First-principles data

At the r²SCAN level, wurtzite Al0.75Sc0.25N with silicon substituted on 6.25% of cation sites and a compensating cation-vacancy concentration of 2.08% of cation sites ((0001) film, +3% biaxial strain, one Al32Sc12Si3N48 SQS) (remark: the same calculation in HSE06 missed its lab check) shows a computed E_g (counting any defect levels) of 3.02 eV. According to r2SCAN+rVV10, two-layer ZrSe2 with antiparallel alignment and atomic planes ordered AbC AcB from bottom to top (compressive normal stress of 4 GPa across the layers, letters run bottom to top, capital letters denote anions) (remark: not checked against measurements) has a computed E_g of 0.80 eV.